Simulation summary

Q: What does r²SCAN give for ZrTi₂Ni₆ in P-1?
A: The imaginary dielectric function ε2 (interband only) at 0.5 eV is 56, the imaginary dielectric function ε2 (interband only) at 0.75 eV is 30, the imaginary dielectric function ε2 (interband only) at 1 eV is 17, the imaginary dielectric function ε2 (interband only) at 1.25 eV is 16, the imaginary dielectric function ε2 (interband only) at 1.5 eV is 16 and the imaginary dielectric function ε2 (interband only) at 2 eV is 19.

Q: What does r²SCAN give for SrCuZnGe₂ in I-4m2?
A: The ħω_p is 4.74 eV, the √⟨v_F²⟩ is 8.68 ×10⁵ m/s, the product of resistivity and mean free path is 19.5 ×10⁻¹⁶ Ω m², the smallest principal plasma frequency is 4.12 eV, the largest principal plasma frequency is 5.02 eV and the product of resistivity and electron mean free path along the most favourable axis is 17.8 ×10⁻¹⁶ Ω m².

Task: estimate the r²SCAN result for EuYbCu2Sb2 in P-3m1.
Answer: saturation magnetisation μ_0M_s 0.58 T and spin polarization at the Fermi level 68 %

Q: What does r²SCAN give for Yb₂InGe₂ in P4/mbm?
A: The worst-axis ρ0λ is 20.1 ×10⁻¹⁶ Ω m².

Task: estimate the r²SCAN result for Co₂NiRh₅ in I4/mmm.
Answer: optical absorption per unit volume of a small spherical particle in water between 400 and 700 nm 8.9 μm²/μm³ and optical absorption per unit volume of a small spherical particle in water between 700 and 1350 nm 2.3 μm²/μm³

Task: estimate the r2SCAN shifted to the HSE06 gap result for Sr₂ZrO₄ in Pbam.
Answer: refractive index in the long-wavelength limit 1.91, optical permittivity ε_opt 3.65, n(589 nm) 1.94, birefringence Δn at long wavelengths 0.048, birefringence (λ = 589 nm) 0.053 and Abbe's number 41

Task: estimate the r2SCAN+rVV10 result for Ta₃Te₄Se₂ in C2/m.
Answer: Vzz at the Se nucleus 8.87 ×10²¹ V/m² and EFG asymmetry (Se) 0.12

Q: What does r²SCAN give for Ca₅Ag₅Zn₂ in C2/m?
A: The n(Ag 4d) per atom summed over filled states is 9.9, the occupied Ag 4d band center relative to the Fermi level is -5.10 eV, the n(Zn 3d) per atom summed over filled states is 10 and the occupied Zn 3d band center relative to the Fermi level is -7.64 eV.

Task: estimate the r2SCAN+U+rVV10 result for CsMnTiBr₆ in C2.
Answer: local magnetic moment on Mn 4.55 μ_B and local magnetic moment on Ti 0.90 μ_B

Task: estimate the r²SCAN result for Tb4FeGa12 in Im-3m.
Answer: total magnetic moment without the 4f contribution 1.94 μB per formula unit, magnetization μ₀M without 4f moments 0.072 T and spin polarization P at EF (%, excl. 4f moments) -35

Task: estimate the r²SCAN result for SrPdZn₂Al in Imm2.
Answer: average Sr Bader charge 1.38 e, average Pd Bader charge -1.64 e, average Zn Bader charge -0.37 e and average Al Bader charge 1.00 e

Task: estimate the r2SCAN shifted to the HSE06 gap result for NaPb₂NpO₆ in P2₁/c.
Answer: refractive index at 589 nm for light polarized nearly perpendicular to the ab plane 2.31, refractive index along the b axis at 589 nm 2.35 and refractive index for 589 nm light polarised at an angle of 7° to the a-axis 2.46

Task: estimate the HSE06 result for MgMnIn₄S₈ in R3m.
Answer: calculated energy gap 1.09 eV

Task: estimate the r2SCAN+rVV10 shifted to the HSE06 gap result for Cs₆InAs₃ in P2₁/m.
Answer: calculated onset–gap separation (E_onset − E_gap) 0.20 eV, photon energy at which the direct absorption coefficient reaches 10 μm⁻¹ 1.93 eV, coefficient of direct absorption for 589 nm light 13 per μm and ideal solar cell efficiency η (thickness L = 0.5 μm, direct absorption) 27.8 %

Task: estimate the r2SCAN+rVV10 result for AuSe₃ in Pnma.
Answer: calculated energy gap 0.00 eV

Q: What does r²SCAN give for MgNi2Sn in Fm-3m?
A: The density of states at the Fermi energy including spin-orbit interaction is 0.48 per eV per atom.

Q: What does r²SCAN give for Ca₂Ag₃Zn₅ in P-4m2?
A: The n(Ag 4d) per atom summed over filled states is 9.9, the occupied Ag 4d band center relative to the Fermi level is -5.06 eV, the n(Zn 3d) per atom summed over filled states is 10 and the occupied Zn 3d band center relative to the Fermi level is -7.47 eV.

Q: What does r2SCAN+rVV10 give for mercury sulfide in Pmmn?
A: The effective mass of electrons is 0.10 m_0.
Experiment gives HgS (sphalerite, F-43m) an electron mass of 0.045 m_e.

Q: What does r2SCAN+U+rVV10 give for nickel dioxide in P6₃mc?
A: The electron eff. mass (ab plane) is 0.78 m_0 and the effective electron mass in the c direction is 1.2 m_0.

Task: estimate the r²SCAN result for LaPdAg₄ in F-43m.
Answer: density of states at the Fermi level 0.68 per eV per atom

Task: estimate the r²SCAN result for distrontium cerate in Pbam.
Answer: n(Ce 5d) per atom summed over filled states 1.5, mean energy of the filled cerium 5d states measured from the valence band edge -2.04 eV, n(Ce 4f) per atom summed over filled states 0.9, mean energy of the filled cerium 4f states measured from the valence band edge -0.76 eV, n(O 2p) per atom summed over filled states 5.0 and mean energy of the filled oxygen 2p states measured from the valence band edge -1.29 eV

Task: estimate the r2SCAN+rVV10 result for RbMnBi in P4/nmm.
Answer: ab-plane hole mass 0.47 m_0

Task: estimate the GW (G0W0@r2SCAN) result for Ca₄ZnO₅ in I4.
Answer: calculated energy gap 5.47 eV

Q: What does r²SCAN give for La₆Ag₅Al in Cmmm?
A: The CIELAB lightness is 78, the CIE a* is 1, the CIELAB yellow-blue coordinate b* is 3 and the chroma C* is 3.